r²SCAN+U predicts that cobalt hydroxyarsenate (Co$_{2}$(AsO$_{4}$)(OH)) (Pnnm, no. 58) has an As NQCC (absolute value) of 12.6 MHz and a highest-frequency As NQR line of 7.14 MHz.
r²SCAN predicts that Ni$_{8}$Ga$_{2}$Sb (C2/m, no. 12) has an average net Bader charge per Ni atom of -0.13 e, an average net Bader charge per Ga atom of 0.38 e and an average net Bader charge per Sb atom of 0.29 e.